First-principles data

formula, space group, system, method, remark, result
Cs8K2Cu2O4TeS, I4/mmm, -, DFT-r2SCAN, doubtful, hole mass (harmonic mean over directions) 2.265 m_e
Mg2NiBr6, C2/m, "sheet, 1 layer", rVV10, -, hole mass (harmonic mean over directions) 0.934 m_e; largest spin moment on one atom 1.421 μB
InGaSe2Te2, P1, -, DFT-r2SCAN, doubtful, hole mass (harmonic mean over directions) 0.398 m_e
Sc2Ag2HfZrS8, C2/m, -, MGGAC, -, hole mass (harmonic mean over directions) 0.465 m_e